* Sn3Si5Ge8 (Pm), Ga incorporated on the Sn sublattice (Ga_Sn) (site 1 of 3), 1 out of 6: DFT-PBEsol average DOS within approximately ±0.4 eV of the Fermi level 0.112 states/eV per atom
* InZr2N MAX phase: TPSS average DOS within approximately ±0.4 eV of the Fermi level 0.407 states/eV per atom
* RhCo4Ru3 (Pmm2): BEEF-vdW average DOS within approximately ±0.4 eV of the Fermi level 1.236 states/eV per atom, degree of spin polarisation around EF -9.07 %, maximum spin magnetic moment on a single atom 1.640 μ_B
* IrMg4Ca (Pmma), Mn incorporated on the Ir sublattice (Mn_Ir), 1 out of 4: DFT-PBEsol average DOS within approximately ±0.4 eV of the Fermi level 0.578 states/eV per atom, degree of spin polarisation around EF -10.17 %, net μ_spin per cell 2.981 μ_B, maximum spin magnetic moment on a single atom 3.387 μ_B
* Al5Au5Sr2 (Pmmm): WC average DOS within approximately ±0.4 eV of the Fermi level 0.379 states/eV per atom
* Al4Cu3Ti7 (P4mm), Sn incorporated on the Al sublattice (Sn_Al) (site 2 of 4), 25% Sn doping: DFT (LDA) average DOS within approximately ±0.4 eV of the Fermi level 1.024 states/eV per atom
* PdPt6La2B (R-3m), Ga incorporated on the Pt sublattice (Ga_Pt), 1 out of 24: DFT-r2SCAN average DOS within approximately ±0.4 eV of the Fermi level 0.440 states/eV per atom
* Sc6Se2S3 (C2/m): DFT-r2SCAN average DOS within approximately ±0.4 eV of the Fermi level 0.517 states/eV per atom